Simulation summary

formula; system; method; remark; common logarithm of the vacancy jump frequency in s⁻¹ over the lowest barrier, charge state +2, at 100 °C; common logarithm of the vacancy jump frequency in s⁻¹ over the lowest barrier, charge state +2, at 250 °C; common logarithm of the vacancy jump frequency in s⁻¹ over the lowest barrier, charge state +2, at 400 °C
O vacancy in low-density a-InGaZnO4 (density 5.24 g/cm³); mean over sites; HSE06 (relaxed in HSE06) + transition-state theory with r2SCAN prefactors; "a learned potential made the glass; not checked against measurements"; 3.6; 6.3; 7.8